Computed values

We ran GGA-PBEsol on In₃Li₅O₄ in No. 6 and found that its formation energy from the elements is -1.26 eV per atom.
When COZr₂ in No. 227 is calculated with RPBE (remark: doubtful: it includes the strain energy of another functional's geometry), the formation energy from the elements is -1.74 eV per atom.
When NbMoN2 in P-6m2 is calculated with GGA-PBE, the formation energy from the elements is -0.72 eV per atom.
When Nb₂O₈TiZr in No. 111 is calculated with r²SCAN (remark: doubtful: it includes the strain energy of another functional's geometry), the formation energy from the elements is -3.03 eV per atom.